When the reaction Rh(acac)3* → Rh(acac)2* + acac* on Rh(211) predosed with 1.1 acac per nm² (1.78 nm² cell, acac: acetylacetonate) is calculated with harmonic transition-state theory on RPBE//rev-vdW-DF2 (remark: DFT didn't follow the whole path; may be too fast, as any rise to the separated fragments isn't counted; the reactant is unbound in this method, so this means little), the log10(kf/s⁻¹) at 200 °C is -6.9, the log10(kf/s⁻¹) at 300 °C is -3.3 and the log10(kf/s⁻¹) at 400 °C is -0.8.

We ran HSE06 ΔSCF on an O atom (bonded to 2 Si at 1.68 to 1.78 Å and 1 Hf at 2.50 Å; 1.8 Å from the defect's centre; 0.3 Å into the amorphous HfSiO4 from the interface) at a Si dangling bond (backed by two Si and one O) (charge -1; 0.3 Å into the Si from the interface) in a stack of Si(001) with an overlayer of HfSiO4 (remark: atoms' shifts narrowly missed their lab check; one small model of the interface) and found that its O 1s core-level shift (CLS) referenced to the same atom in the defect-free cell is -0.62 eV.

When the aqueous cleavage of the Si-Si bond of Si(OSiH3)(SiH3)(OH)-SiH3 (a cluster model of silicon with oxygen) by F⁻ (3 further explicit waters, etchant at 1 mol/L, associative path) is calculated with PBE0-D3(BJ)/SMD//B3LYP-D4 (remark: this method missed its lab check; the change with temperature is unreliable), the log10 of the Eyring rate constant per bond (s⁻¹) at 80 °C and 1 M etchant is 4.0.

When the gas-phase dissociation Ti(OMe)4(OMe2) → Ti(OMe)4 + Me2O is calculated with ωB97M-V//ωB97X-D3(BJ) (remark: not checked against measurements), the bond dissociation energy D_0 is 0.38 eV.

When a surface Si atom (bonded to 3 Ge, and to Mg of the adsorbate; 0.1 Å above the adsorbate-free surface's top heavy atom) beside the adsorbed product of the step Si-H* + MgCp2 → Si-Mg(C5H5)* + CpH on Si0.5Ge0.5(100)-(2×1), with one H on each dimer atom (coverage 0.82 per nm²) is calculated with PBEsol ΔSCF on r2SCAN+rVV10 geometries (remark: its lab check passed, but had no case like this; one random arrangement of the alloy; the product may have lower forms), the Si 2p3/2 core-level binding energy (CLBE, from the surface's pre-adsorption vacuum level, aligned to one measured peak) is 103.83 eV and the binding energy offset of the silicon 2p3/2 photoemission peak from the substrate's own peak is -0.26 eV.

When an H atom (neighbours Zn at 1.77 Å (which has 4 O), In at 2.02 Å (5 O), In at 2.14 Å (4 O); nearest O at 2.35 and 2.55 Å) at an O vacancy with one H 3.1 Å away (charge 0; as H on metal; the missing O was bonded to 3 In and 1 Zn; the metals nearest to the vacant site are In at 1.8 Å, In at 2.2 Å, In at 2.2 Å, In at 3.4 Å and In at 3.5 Å) in amorphous In-Zn oxide (In:Zn = 2:1) is calculated with LAK on r2SCAN geometries (remark: not checked against measurements; a learned potential made the glass; the structure isn't a minimum in HSE06; this form is never the stable one in HSE06), the isotropic hyperfine constant A_iso of ¹H is 104 MHz, the A_min(¹H) (hyperfine principal value of smallest magnitude) is 102 MHz, the second-strongest principal hyperfine coupling to the hydrogen-1 nucleus is 104 MHz and the principal value of A(¹H) with the largest magnitude is 107 MHz.

We ran ωB97M-V//r2SCAN+rVV10 on the reaction Ag* + Cl* + C2H6(g) → Ag vacancy + Ag(C2H5)(g) + HCl(g) at a top Ag atom (originally bonded to 4 Cl) on AgCl(100) surface (1.81 nm^2 surface supercell) (remark: r2SCAN+rVV10 missed its lab check on which materials etch; the whole slab distorted, so it may not be the real surface) and found that its overall ΔE per removed atom is 4.88 eV.

When the Mn(Ga)-Li(i) associate in alpha-GaN (lowest-energy configuration for each charge state) is calculated with HSE06 hybrid DFT (remark: not checked against measurements), the minimum principal component of the elastic dipole tensor for q = 0 (positive = expansive) is 9.3 eV, the intermediate eigenvalue of the elastic dipole tensor in charge state 0 (positive for lattice expansion) is 10.0 eV and the highest principal component of the elastic dipole tensor, P_max (charge state 0, positive for expansion of the host) is 11.4 eV.